DFT results

RuMn2Cr (space group P4/mmm), Mössbauer hyperfine parameters of 99Ru by r2SCAN => isomer shift against Ru metal (Ru) -0.14 mm/s, quadrupole coupling (Ru) -0.04 mm/s, field gradient Vzz (Ru) -0.46 ×10²¹ V/m², field gradient's asymmetry (Ru) 0.00
RuCr4Nb5 (space group P4/mmm), Mössbauer hyperfine parameters of 99Ru by r2SCAN => isomer shift against Ru metal (Ru) 0.05 mm/s, quadrupole coupling (Ru) -0.15 mm/s, field gradient Vzz (Ru) -1.91 ×10²¹ V/m², field gradient's asymmetry (Ru) 0.00
FeRu2(CO)6Cl6·8H2O (space group P-1), Mössbauer hyperfine parameters of 99Ru by r2SCAN+rVV10 => isomer shift against Ru metal (Ru) -0.09 mm/s, quadrupole coupling (Ru) -0.25 mm/s, field gradient Vzz (Ru) -3.25 ×10²¹ V/m², field gradient's asymmetry (Ru) 0.82
Ru2Bi5O12 (space group C2/m), Mössbauer hyperfine parameters of 99Ru by r2SCAN => isomer shift against Ru metal (Ru) -0.17 mm/s, quadrupole coupling (Ru) -0.10 mm/s, field gradient Vzz (Ru) -1.29 ×10²¹ V/m², field gradient's asymmetry (Ru) 0.78
RuInO4 (space group P21/c), Mössbauer hyperfine parameters of 99Ru by r2SCAN => isomer shift against Ru metal (Ru) 0.04 mm/s, quadrupole coupling (Ru) -0.57 mm/s, field gradient Vzz (Ru) -7.31 ×10²¹ V/m², field gradient's asymmetry (Ru) 0.33
RuLuNaH6 (space group F-43m), Mössbauer hyperfine parameters of 99Ru by r2SCAN => isomer shift against Ru metal (Ru) -0.08 mm/s, quadrupole coupling (Ru) 0.00 mm/s
AlZn2Ru (space group Immm), Mössbauer hyperfine parameters of 99Ru by r2SCAN => isomer shift against Ru metal (Ru) -0.52 mm/s, quadrupole coupling (Ru) -0.54 mm/s, field gradient Vzz (Ru) -7.03 ×10²¹ V/m², field gradient's asymmetry (Ru) 0.01
Ga3RhRu2Sc3 (space group P-62m), Mössbauer hyperfine parameters of 99Ru by r2SCAN => isomer shift against Ru metal (Ru) -0.06 mm/s, quadrupole coupling (Ru) 0.41 mm/s, field gradient Vzz (Ru) 5.25 ×10²¹ V/m², field gradient's asymmetry (Ru) 0.00